PET-MAD-S 1.6 (machine-learned potential) predicts that Ta4SnC2Se (space group P-6m2) (+1.5% uniaxial strain parallel to [1-100]) has an elastic strain energy of 1.743 meV atom⁻¹ and a σ (uniaxial, tension positive) of 2.400 GPa.